First-principles data

With HSE06, we obtain for Ag3Al2Au3(10-10) surface (P-62m) (d_slab = 12.5 Å) a vacuum work function of 4.56 eV.

With LDA, we obtain for AsPtSb(001) surface (P21/c) (d_slab = 12.5 Å) a density of states within about 0.2 eV of the Fermi energy of 0.295 states/eV per atom.

With AM05, we obtain for Ba substituting for Rb (next to 3 Bi and 6 K) in Rb2K4SbBi (P-6m2) (1 in 6) (remark: doubtful) a net spin magnetisation per cell of 0.000 Bohr magnetons and a largest on-site spin moment of 0.000 Bohr magnetons.

Calculations on KNbO3 (Amm2) with LC-ωPBE yield a calculated width of the largest electronic gap close to E_F of 8.734 eV and a calculated energy of the lowest unoccupied state relative to the highest occupied state of 8.734 eV.